Calculations on 2H-Se2W (ε_biax = +0.75% in the (0001) plane) with PBEsol on HSE06 bands + SOC yield an out-of-plane component of the electron mobility μ_n under in-plane strain (300 K) of 143.5 cm² V⁻¹ s⁻¹, a one-third of the trace of the hole mobility tensor at 300 K of 537.3 cm² V⁻¹ s⁻¹, a 300 K average hole mobility in the plane of the applied strain of 622.9 cm² V⁻¹ s⁻¹ and a p-type carrier mobility at 300 K, perpendicular to the plane of applied strain of 366.2 cm² V⁻¹ s⁻¹. When unstrained Se2W (P63/mmc) is measured, the electron mobility is 100 cm²/(V s) and the hole mobility is 80 cm²/(V s).